First-principles data

compound	symmetry	method	volume [Å³ per atom]
GeBrCl	#7	optB88-vdW	28.5